DFT results

* pristine Ge(100) in the p(2×2) buckled-dimer reconstruction after an uptake of 9.4 F atoms nm⁻², recoil ejection of GeF from the surface, kick along the outward normal to the group GeF as a whole, which has 2 Ge-Ge and 2 Ge-F bonds to the surface and whose Ge lies 1.73 Å below the highest atom, 1.28 nm² cell at 0 K: PBEsol on r2SCAN geometries (remark: the same calculation in r2SCAN missed its lab check on differences between elements' cohesive energies; may be of another electronic state than r2SCAN's) neutral GeF removal energy at frozen geometry 5.09 eV
* Si0.5Ge0.5(100)-(2×1) with one H on each dimer atom, then O added at 19.6 per nm², recoil ejection of OH from the surface, kick along the outward normal to the group OH as a whole, which has 1 O-Si bond to the surface and whose O lies 1.43 Å below the highest atom, 1.22 nm² cell at 0 K: r²SCAN (remark: not checked against measurements) neutral OH removal energy at frozen geometry 5.87 eV